First-principles data

Q: What does derived from r²SCAN and from AFQMC on cohesion (with the RPA's size correction) give for α-lithium metaaluminate?
A: The AFQMC cohesive energy density is 0.714 eV/Å³.